Simulation summary

| Crystal | Space group | experimental value | Method | Calculated band gap [eV] |
|---|---|---|---|---|
| orthorhombic YBi2O2Cl5 | Cmcm | - | HSE06+D3 | 3.46 |
| monoclinic Ni2Ga | C2/m | - | DFT (r2SCAN) | 0.00 |
| orthorhombic Rb2PtAs2 | Cmcm | - | DFT (r2SCAN) | 0.70 |
| rhombohedral Rb3Cu3Sb2 | R-3m | - | r²SCAN+rVV10 | 1.46 |
| BaAg2SiSe4 | I-42m | band gap = 1.83 eV (tetragonal) | hybrid DFT (HSE06) | 1.23 |
| NiAs-type PtSn | P63/mmc | band gap = 0 eV (B8_1, a metal, no gap) | DFT (r2SCAN) | 0.00 |
| RbTaO3 | P4mm | - | DFT (r2SCAN) | 2.87 |
| BaPdAl | P4/nmm | - | DFT (r2SCAN) | 0.00 |
| Mo3Ge4Si2 | P4/nmm | - | DFT (r2SCAN) | 0.00 |
| PbPtO2 | Imma | - | hybrid DFT (HSE06) | 0.67 |
| rhombohedral AcTh3N5 | R3m | - | hybrid DFT (HSE06) | 1.72 |
| orthorhombic K2SrBr3Cl | Pnnm | - | hybrid DFT (HSE06) | 5.56 |